DFT results

Crystal	Space group	System	Method	Result
Cs2Au2I3Cl3	Fmm2	-3.6% uniaxial strain along [001]	GGA-PBE	d_max from Au to its first coordination shell 2.706 angstrom; average transverse strain 0.734 %
orthorhombic AgSb₂Au	Cmmm	1.5 GPa	LDA	d_max from Au to its first coordination shell 3.187 angstrom; volumetric change -1.738 %
AuScSn2O6	Pmm2	at 10 GPa	GGA-PBEsol	d_max from Au to its first coordination shell 2.279 angstrom; volumetric change -9.963 %
orthorhombic AuSbSSe	Amm2	0.5 GPa	GGA-PBEsol	d_max from Au to its first coordination shell 2.691 angstrom; volumetric change -0.711 %
orthorhombic CoAuGeSi	Pmn2₁	(010) in-plane biaxial strain of -2.4%	GGA-PBEsol	d_max from Au to its first coordination shell 2.951 angstrom; strain component in the direction normal to (010) 2.916 %
Au2CuSn3	Cm	-2% biaxial strain in the (010) plane	r²SCAN	d_max from Au to its first coordination shell 2.952 angstrom; strain component in the direction normal to (010) 2.318 %
monoclinic AuIn₄	C2/m	(100) in-plane biaxial strain of +2%	GGA-PBEsol	d_max from Au to its first coordination shell 2.822 angstrom; strain component in the direction normal to (100) -2.520 %
Na4Au2SbAs	Amm2	+0.75% biaxial strain in the (100) plane	GGA-PBE	d_max from Au to its first coordination shell 2.975 angstrom; strain component in the direction normal to (100) -0.594 %